Simulation summary

Mg2Ga (P63/mmc) by TM → DOS within ~0.2 eV of E_F 0.371 states/eV per atom
MgPtSi (P4/nmm) by LDA → DOS within ~0.2 eV of E_F 0.525 states/eV per atom
W₄C₃ (Cmmm), at the lattice parameters of V₄C₃ by r²SCAN → DOS within ~0.2 eV of E_F 0.313 states/eV per atom
Zr₂TaSiC₄ (P3m1), under biaxial strain of +3% in the (112̄0) plane, other dimensions fixed by v2-sregTM → DOS within ~0.2 eV of E_F 0.428 states/eV per atom
AlRuAs (P4/nmm), at the lattice parameters of MgRuAs by HSEsol → DOS within ~0.2 eV of E_F 0.105 states/eV per atom
ScHfSb (P4/nmm) by HSEsol+SOC → DOS within ~0.2 eV of E_F 0.620 states/eV per atom
Nb₂MoZn (P4/mmm) by HSE06 → DOS within ~0.2 eV of E_F 0.329 states/eV per atom
FeRh2In (P4/mmm) by LDA → DOS within ~0.2 eV of E_F 1.032 states/eV per atom, average band velocity magnitude at E_F 2.009 10⁵ m/s, spin polarization near the Fermi level -72.03 %, maximum spin magnetic moment on a single atom 3.053 Bohr magnetons
Sr3In4 (Immm) by PBEsol (remark: doubtful: it relaxed to a cell whose proportions differ from the given one's by over 8%) → DOS within ~0.2 eV of E_F 0.480 states/eV per atom, Voigt–Reuss–Hill shear modulus 20.77 GPa, VRH-averaged elastic modulus E 50.95 GPa, isotropic Poisson ratio (VRH) 0.227, longitudinal sound speed in the polycrystalline material 3.287 km/s, shear sound speed (polycrystalline) 1.954 km/s
Sr2OsGa (R3m) by vdW-DF-cx → DOS within ~0.2 eV of E_F 0.774 states/eV per atom
Cr2MoVN4 (P3m1) by LDA → DOS within ~0.2 eV of E_F 0.538 states/eV per atom
hexagonal WN (P6̄m2), under biaxial strain of +2% in the (101̄0) plane, other dimensions fixed by HSE06 → DOS within ~0.2 eV of E_F 0.454 states/eV per atom, average band velocity magnitude at E_F 8.087 10⁵ m/s, E_strained − E_unstrained 24.82 meV atom⁻¹, average in-plane normal stress (+ tensile, − compressive) 18.78 GPa